crystal & case & method & remark & zero-point contribution to the reaction enthalpy [kJ/mol] \\
\hline
the gas-phase reaction Mo(CO)5 + B(OH)(OSiH3)2 → MoH(OB(OSiH3)2)(CO)5 & second reactant: a molecular model of boron's hydroxyl; surface modeled: silica & ωB97X-D3(BJ) & the path may end in a higher isomer of the product & -7.6 \\